{"compound": "Heusler MgPd₂Sb (111) surface", "method": "r2SCAN", "vacuum work function [eV]": 4.75}
{"compound": "V5NiRh2", "space_group": "P-4m2", "system": "(210) surface", "method": "r2SCAN", "vacuum work function [eV]": 4.18}
{"compound": "NaZr3O2N2", "space_group": "R-3m", "system": "(0001) surface", "method": "PBEsol", "vacuum work function [eV]": 2.77}
{"compound": "K2Hf3Pd9As3P4", "space_group": "P21/m", "system": "(100) surface", "method": "r2SCAN+rVV10", "vacuum work function [eV]": 3.85}
{"compound": "orthorhombic Sc₃GeSe₂ (105) surface", "space_group": "#71", "method": "r2SCAN", "vacuum work function [eV]": 3.28}
{"compound": "orthorhombic Ac₃GeSe₂ (010) surface", "space_group": "#71", "method": "r2SCAN", "vacuum work function [eV]": 2.39}
{"compound": "tetragonal TaWCoTl (001) surface", "space_group": "#139", "method": "r2SCAN", "vacuum work function [eV]": 4.35}
{"compound": "orthorhombic ScNiAl (101) surface", "space_group": "#74", "system": "different cut, spin-unpolarized", "method": "r2SCAN", "vacuum work function [eV]": 3.14}